Calculated properties

In the lab, AgBr (Fm-3m) shows a bulk modulus of 40.8 GPa (single crystal, 298 K, from single-crystal elastic constants). When rocksalt AgBr is calculated with DFT-r2SCAN, the bulk modulus K is 46 GPa.
Measurements on Ag (fcc, Fm-3m) find a bulk modulus of 104 GPa. When 4H hexagonal Ag (relaxed from P63/mmc) is calculated with GFN1-xTB (tight binding), the bulk modulus K is 112 GPa.
When tetragonal Ti₂Pt₂SiGe in #115 is calculated with PET-OMAD-S (machine-learned potential), the bulk modulus K is 164 GPa.
When cubic YCu₂Er in #225 (with the lattice vectors of YCu₂In) is calculated with SevenNet-l3i5 (machine-learned potential), the bulk modulus K is 117 GPa.
When orthorhombic HfSi in #65 (with the lattice vectors of TiSi) is calculated with DFT-PBEsol, the bulk modulus K is 265 GPa.
We ran MACE-MPA-0 (machine-learned potential) on tetragonal TiReFeNi in #99 and found that its bulk modulus K is 182 GPa.
When rhombohedral InGaAl₂O₆ in #146 is calculated with MACE-MPA-0+D3(BJ) (machine-learned potential), the bulk modulus K is 201 GPa.
When tetragonal Sr₂ZrNbO₆ in #83 is calculated with MACE-MPA-0 (machine-learned potential), the bulk modulus K is 146 GPa.
When AuZn3 in Pm-3m is calculated with DFT-PBEsol, the bulk modulus K is 118 GPa.
When rhombohedral HgMnSSe in #160 is calculated with PET-OMat-S (machine-learned potential), the bulk modulus K is 17 GPa.
We ran PET-OMat-S (machine-learned potential) on rhombohedral Ir₄GeSi in #166 and found that its bulk modulus K is 232 GPa.
When K2Sn2PSb in P3m1 is calculated with DFT-PBE, the bulk modulus K is 24 GPa.